compound & space group & system & functional & remark & result \\
\hline
Rb2Te3O7 & P-1 & (01-2) face & r²SCAN & - & γ_surf 0.20 J/m² \\
Mg3RhSn & Cmcm & - & r2SCAN, with independent particles & - & imaginary refractive index k of the film at 193 nm 1.90; real part of the film's complex refractive index at 193 nm 0.89; absorber thickness for OD = 3 at λ = 193 nm 60 nm \\
Mg2GeSiAs4 & I-4 & - & r2SCAN+rVV10 & - & phononic thermal conductivity κph parallel to the crystallographic a axis at 300 K from the BTE at the r2SCAN level 15.53 W/m-K; component of the lattice thermal conductivity tensor along b at 300 K (DFT-r2SCAN, BTE) 15.53 W/m-K; c-axis lattice thermal conductivity at 300 K from the Boltzmann transport equation with r2SCAN 16.49 W/m-K; MFP below which phonons contribute 50% of κ_lat at 300 K (r²SCAN, BTE) 219.9 nm; average LTC at 300 K excluding isotope scattering, from r2SCAN Boltzmann transport calculations 16.12 W/m-K; Γ_4ph/Γ_total of heat-carrying phonons at 300 K (r2SCAN, BTE) 10.5 % \\
HgSn2As2 & R-3m & - & r2SCAN+rVV10 & - & ρ 7.70 g cm⁻³; formation energy with respect to competing phases 93 meV/atom; atomisation energy per atom 2.74 eV per atom; D(EF) 0.29 per eV per atom \\
Cu2HfGa & Fm-3m & spin-orbit: if heavy & Eliashberg theory (on r2SCAN's linear response, with PBEsol's spin-orbit correction) & - & intrinsic coherence length ξ0 (r²SCAN, SOC-corrected where applicable) 3075 nm; r2SCAN λ⟨ω²⟩ with spin-orbit correction where applied 71 meV² \\
tetragonal dysprosium niobate & - & - & HSE & - & ρ 7.19 g cm⁻³; formation energy with respect to competing phases -99 meV/atom \\
SrMgBi2 & I4/mmm & - & r²SCAN & - & bulk modulus 34 GPa \\
CaIr2O6 & P-31m & - & r²SCAN & the magnetic order is undecided & net magnetic moment μ 0.00 μB/atom \\